DFT results

TiSn(BO3)2 (R-3) by r²SCAN+rVV10 => magnetic moment 0.00 Bohr magnetons per atom
P4S4 (#14), (10-1) surface by r²SCAN+rVV10 => γ_surf 0.18 J/m2
RuGa15Bi8P8 (#5) by r²SCAN+rVV10 => incompressibility 64 GPa
Hf4Ni4Si7 (#139) by r²SCAN => cell volume per atom 13.9 Å³/atom